Simulation summary

We ran PET-OMat-S (machine-learned potential) on hexagonal SnCu<sub>2</sub>Sb (#187) and found that its lowest zone-center optical phonon frequency (negative if imaginary) is 88.78 cm-1.